Simulation summary

1. VTaC [P3m1, #156], neutral vanadium antisite on the tantalum site, 27 atoms per supercell: DFT-LDA DOS within ~0.4 eV of E$_{F}$ 0.561 states/eV per atom